Calculated properties

optB88-vdW//rev-vdW-DF2 predicts that the reaction Rh(acac)(cod)* → Rh(cyclo[CCH2CH2CHCHCH2CH2CH])(acac)* + H* on Rh(100) (acac: acetylacetonate, cod: 1,5-cyclooctadiene) (remark: this method puts whole depositions too far uphill) has an energy change of the surface reaction, each species adsorbed on its own of -0.56 eV.
r2SCAN+rVV10//rev-vdW-DF2 gives the H-transfer step N2H4(ad) + hfac(ad) → NH2NH(ad) + hfacH(ad) on the (100) facet of Ir (Hhfac: hexafluoroacetylacetone (enol), hfac: hexafluoroacetylacetonate) (remark: not checked against measurements) an energy change of the surface reaction, each species adsorbed on its own of -0.28 eV.